DFT results

gaseous ZnEt2(py), name: diethyl(pyridine)zinc; binary-encounter-Bethe (BEB) theory on Hartree-Fock orbitals with an ωB97M-V threshold (remark: not checked against measurements); total electron ionization (EI) cross-section maximum 26.2 Å²; peak position of the electron-impact ionization cross section 76 eV